{"formula": "cesium lithium plutonium bromide Cs2LiPuBr6", "sg": "P-3m1", "xc": "r²SCAN+rVV10 shifted to the HSE06 gap", "refractive index at long wavelengths": 1.72, "electronic permittivity": 2.96, "refractive index at 589 nm": 1.74, "birefringence at long wavelengths": 0.025, "birefringence at 589 nm": 0.028, "Abbe number": 45}
{"formula": "Na3Mn(BO3)(PO4)", "sg": "P21/m", "xc": "r²SCAN+U shifted to the HSE06 gap", "refractive index at long wavelengths": 1.65, "electronic permittivity": 2.71, "refractive index at 589 nm": 1.67, "birefringence at long wavelengths": 0.190, "birefringence at 589 nm": 0.220, "Abbe number": 30}
{"formula": "C10H20O2", "sg": "P21", "xc": "r²SCAN+rVV10 shifted to the HSE06 gap", "refractive index at long wavelengths": 1.58, "electronic permittivity": 2.49, "refractive index at 589 nm": 1.59, "birefringence at long wavelengths": 0.014, "birefringence at 589 nm": 0.014, "Abbe number": 71}
{"formula": "Ba2CrPaS6", "sg": "P21/c", "xc": "r²SCAN shifted to the HSE06 gap", "refractive index at long wavelengths": 2.70, "electronic permittivity": 7.31, "refractive index at 589 nm": 3.13, "birefringence at long wavelengths": 0.015, "birefringence at 589 nm": 0.035, "onset of direct absorption at 1 per μm [eV]": 2.30}
{"formula": "Rb2CoMnCl6", "sg": "R-3m", "xc": "r²SCAN+U shifted to the HSE06 gap", "refractive index at long wavelengths": 1.77, "electronic permittivity": 3.15, "refractive index at 589 nm": 1.81, "Abbe number": 31, "onset of direct absorption at 1 per μm [eV]": 4.13, "calculated onset above band gap [eV]": 0.05}
{"formula": "scandium indium chromium fluoride ScInCrF6", "sg": "C2", "xc": "r²SCAN+U shifted to the HSE06 gap", "refractive index at long wavelengths": 1.57, "electronic permittivity": 2.46, "refractive index at 589 nm": 1.59, "birefringence at long wavelengths": 0.013, "birefringence at 589 nm": 0.014, "Abbe number": 35}
{"formula": "CdSb2F8", "sg": "C2/m", "xc": "r²SCAN+rVV10 shifted to the HSE06 gap", "refractive index at long wavelengths": 1.67, "electronic permittivity": 2.79, "refractive index at 589 nm": 1.70, "birefringence at long wavelengths": 0.074, "birefringence at 589 nm": 0.080, "Abbe number": 37}
{"formula": "yttrium palladium bromide Y6PdBr10", "sg": "P-1", "xc": "r²SCAN+rVV10 shifted to the HSE06 gap", "refractive index at long wavelengths": 2.79, "electronic permittivity": 7.80, "refractive index at 589 nm": 2.10, "birefringence at long wavelengths": 0.218, "birefringence at 589 nm": 0.199, "onset of direct absorption at 1 per μm [eV]": 0.86}